DFT results

Formula & Case & Functional & Remark & Result \\
\hline
charge-compensated La-doped tetragonal ZrO₂ (P42/nmc) with La on 12.5% of cation sites and vacancies on 3.12% of O sites & coherent with the (001) plane of the polar phase at 0% biaxial strain, in its own most stable orientation, one SQS supercell (Zr₂₈La₄O₆₂) & r2SCAN+rVV10 & the tetragonal cell is distorted, and is tetragonal only on average & mean Z* of La 4.25 e; mean Z* of Zr 5.39 e; mean Z* of O -2.71 e \\
HfO₂:La (6.25 cat%) in the monoclinic P21/c phase with compensating V_O on 1.56% of sites & coherent with the (001) plane of the polar phase at +1% biaxial strain, in its own most stable orientation, one SQS supercell (Hf₃₀La₂O₆₃) & r2SCAN+rVV10 & - & mean Z* of La 4.29 e; mean Z* of Hf 5.11 e; mean Z* of O -2.57 e \\
ZrO₂:La (6.25 cat%) in the monoclinic P21/c phase with compensating V_O on 1.56% of sites & coherent with the (001) plane of the polar phase at -3% biaxial strain, in its own most stable orientation, one SQS supercell (Zr₃₀La₂O₆₃) & r2SCAN+rVV10 & - & mean Z* of La 4.37 e; mean Z* of Zr 5.30 e; mean Z* of O -2.66 e \\
lanthanum-doped Hf₀.₅Zr₀.₅O₂ in the polar Pca2_1 phase, La on 6.25% of cation sites with compensating V_O on 1.56% of O sites & (111) film, -2% epitaxial strain, one Hf₁₅Zr₁₅La₂O₆₃ SQS supercell & r2SCAN+rVV10 & - & mean Z* of La 4.32 e; mean Z* of Hf 5.23 e; mean Z* of Zr 5.29 e; mean Z* of O -2.64 e \\
charge-compensated La-doped tetragonal Hf₀.₅Zr₀.₅O₂ (P42/nmc) with La on 12.5% of cation sites and vacancies on 3.12% of O sites & coherent with the (111) plane of the polar phase at 0% biaxial strain, in its own most stable orientation, one SQS supercell (Hf₁₄Zr₁₄La₄O₆₂) & r2SCAN+rVV10 & the tetragonal cell is distorted, and is tetragonal only on average & mean Z* of La 4.22 e; mean Z* of Hf 5.22 e; mean Z* of Zr 5.37 e; mean Z* of O -2.66 e \\
tetragonal (P42/nmc) HfO2 with La on 12.5% of the cation sites and compensating vacancies on 3.12% of the O sites, with the dopants clustered on neighbouring sites & stress-free, Hf28La4O62 cell & r2SCAN+rVV10 & the tetragonal cell is distorted, and is tetragonal only on average & mean Z* of La 4.19 e; mean Z* of Hf 5.20 e; mean Z* of O -2.62 e \\